First-principles data

When adsorbed MoOCl4 on bare Cu(111) (not dissociated, surface concentration 1.14E14 cm-2) is calculated with vdW-DF2 (remark: at best metastable, as a reacted form is lower in r2SCAN+rVV10), the shortest interfacial Cl-Cu bond, adsorbate Cl to substrate Cu is 2.54 Å.

When MoCl5 adsorbed on the clean Cu2O(111) surface (not dissociated, surface concentration 0.81E14 cm-2) is calculated with r2SCAN+rVV10 (remark: partly dissociated, with a bond stretched by over 18%; the gap nearly closes, so it's sensitive to the cell and method; distant slab atoms move, so it may depend on the cell's size; the surface is metastable, as it has a lower form; at best metastable, as a reacted form is lower in r2SCAN+rVV10), the shortest interfacial Cl-Cu bond, adsorbate Cl to substrate Cu is 2.13 Å, the shortest interfacial Mo-O bond, adsorbate Mo to substrate O is 2.00 Å and the largest change in Mo-Cl bond length on adsorption is 0.583 Å.